{"compound": "Al₃Ni₄Ti", "space_group": "I4/mmm", "method": "AM05", "calculated band gap [eV]": 0.0}